LaHfSbO<sub>6</sub> (P-31c, #163) was studied in DFT (PBE), where its magnetic moment per atom equals 0.00 μ_B/atom.

Within DFT (r2SCAN), NaBaFe<sub>2</sub>O<sub>6</sub> (P4/mmm, #123) is found to have a magnetic moment per atom of 0.78 μ_B/atom.